Formula & Space group & Theory & Result \\
\hline
Ni2PtSi4 & R-3m & Eliashberg theory (on r²SCAN's linear response, with PBEsol's spin-orbit correction) & product of λ and the phonons' mean square energy in r2SCAN, with any correction for spin-orbit coupling 283 meV²; logarithmic mean energy of the phonons that couple in r2SCAN, with any correction for spin-orbit coupling 16.7 meV \\
NbNiAs2 & Pnma & DFT (r2SCAN) & product of λ and the phonons' mean square energy in r2SCAN, with any correction for spin-orbit coupling 144 meV²; logarithmic mean energy of the phonons that couple in r2SCAN, with any correction for spin-orbit coupling 18.9 meV; thermodynamic critical field at 0 K 0 mT \\
Sc5GeS5 & C2/m & DFT (r2SCAN) & product of λ and the phonons' mean square energy in r2SCAN, with any correction for spin-orbit coupling 155 meV²; logarithmic mean energy of the phonons that couple in r2SCAN, with any correction for spin-orbit coupling 26.6 meV; thermodynamic critical field at 0 K 0 mT \\
Sc3Ni4Ge4 & Immm & DFT (r2SCAN) & product of λ and the phonons' mean square energy in r2SCAN, with any correction for spin-orbit coupling 131 meV²; logarithmic mean energy of the phonons that couple in r2SCAN, with any correction for spin-orbit coupling 18.7 meV \\